At the HSE06 level, triclinic As1 S1 Si1 [P1̄] shows a calculated band gap of 1.94 eV.

At the HSE06 level, Na3WN3 [Cc] shows a calculated band gap of 2.85 eV.